Computed values

Within ωB97X-D3(BJ), gaseous NiF(OH) (name: fluoro(hydroxo)nickel) is found to have a Hirshfeld partial charge on nickel of 0.53 e, a Hirshfeld partial charge on fluorine of -0.33 e, a Hirshfeld charge on the hydroxyl group of -0.20 e, a Hirshfeld spin population on the Ni atom of 1.66, a Hirshfeld spin population on the F atom of 0.12 and an integrated spin density on the OH ligand (Hirshfeld partitioning) of 0.23.
Within r2SCAN on r2SCAN+rVV10 geometries, a C atom (in C4H12N2Sn; bonded to 3 H and N; one of 4 alike) of reacted Sn(NMe2)4 (split into C4H12Cl2N2Sn (with Cl2 from the slab, with no bond to the surface) and 2 × C2H6N (on Si)) on dimerized Si(100) (2×1) with a monolayer of Cl, one on each dimer atom (coverage 0.85 × 10¹⁴ cm⁻²) (remark: other products may be lower) is found to have a net Bader charge of the carbon atom in the ground state of 0.36 e, a net Bader charge of the core-ionized carbon atom, core-hole charge included of -0.77 e, an extra electrons in the adsorbate's Bader volumes with the core hole relative to the ground state (overestimate of charge transfer) of 0.21 and a difference between the highest and lowest initial-state C 1s shifts of like atoms of 0.30 eV.